DFT results

- Zn4SSe3 in P3m1, neutral Se vacancy (site 2 of 3), 32-atom cell: DFT-HSE06 mean radial displacement of the defect's first coordination shell (positive outward) -0.232 Å, max. displacement of host atoms 0.641 Å
- Co4NiCu3 in R-3m, neutral Ni vacancy, 32-atom cell: DFT-r2SCAN mean radial displacement of the defect's first coordination shell (positive outward) -0.029 Å, max. displacement of host atoms 0.037 Å